Formula	Symmetry	Case	Theory	Result
C3 Si1 Ta4	P63/mmc	As_Si, dopant: As, 25%	DFT-r2SCAN	length of lattice vector a 3.191 Å; cell length c 22.55 Å; doped-site bond distance d_avg, averaged over the 6 nearest neighbours 2.647 Å; relative change in volume per atom 0.357 %
N2 Ti1 Zr1	Pmmn	-	optB86b-vdW	DOS within ~0.2 eV of E_F 0.392 states/eV per atom